DFT results

* tetragonal CaAg2Ga2 in P4/nmm, #129: PBEsol bulk modulus 67 GPa
* cubic Ba2MgH6(111) surface in Fm-3m, #225, 18.4 Å slab: r2SCAN ionization potential 3.94 eV
* rhombohedral Al4PAsSb2 in R3m, #160, neutral antisite antimony on the phosphorus sublattice, 32-atom cell, chemical potentials of the pure elements: r2SCAN+rVV10 formation energy 0.79 eV
* β-PbO2 in P42/mnm: HSE06 (remark: doubtful: it includes the strain energy of another functional's geometry) formation energy -0.80 eV per atom [measured: formation enthalpy -277.4 kJ/mol (tetragonal, 298 K)]
* tetragonal MgZr4Cu in P4/mmm, #123: r2SCAN+SOC density of states within about 0.4 eV of the Fermi level 0.781 states/eV per atom
* monoclinic HfTe5 in Cm, #8, atomically thin sheet, 2L: HSE06+D3 electron affinity 4.25 eV
* Ti2RhNiSb2 in R3m, (11-20) surface, 4.2 Å film: LDA density of states within about 0.2 eV of the Fermi level 0.821 states/eV per atom, spin polarisation near the Fermi level 54.96 %, largest spin moment on one atom 0.544 μB
* tetragonal Mg2HgZnTe4 in P-4m2, #115, substitutional gallium impurity at the zinc site, site fraction 1/4: r2SCAN (remark: doubtful) net spin moment of the cell 0.500 μB, largest spin moment on one atom 0.133 μB
* tetragonal LaRhSn3(100) surface in I4mm, #107, 4.7 Å slab: PBEsol surface energy 0.91 J/m²
* monoclinic HfPt4S4Se6 in C2/m, #12, neutral selenium vacancy defect (site 1 of 3), 30 atoms/cell: rVV10 density of states within about 0.4 eV of the Fermi level 0.251 states/eV per atom
* trigonal Ni2In3 in P-3m1, #164, substitutional iridium impurity at the nickel site, site fraction 1/12: r2SCAN+rVV10 (remark: doubtful: it includes the strain energy of another functional's geometry) substitution energy -0.04 eV
* rhombohedral In8P3As4Sb in R3m, #160, neutral indium vacancy defect (site 8 of 8), 48-atom cell, chemical potentials of the pure elements: SevenNet-0 (machine-learned potential) formation energy 2.82 eV
* tetragonal NpPd2Si2(100) surface in I4/mmm, #139, 4.0 Å slab: PBEsol+SOC (remark: not the ground state) surface energy 1.76 J/m²
* thortveitite-type Sc2Ge2O7 in C2/m, Sn substituting for Ge, 1 in 6: MS-B86bl (remark: doubtful: it includes the strain energy of another functional's geometry) substitution energy 1.26 eV
* hexagonal V4InC2Sb(11-20) surface in P-6m2, #187, 7.7 Å slab: r2SCAN mean distance to the nearest neighbour 2.184 Å, distance between the film's outermost nuclei 7.412 Å, shortest distance between two atoms 1.922 Å
* trigonal In2CuAu3Sn3(11-20) surface in P3m1, #156, 6.9 Å slab: HSE06 calculated band gap 0.00 eV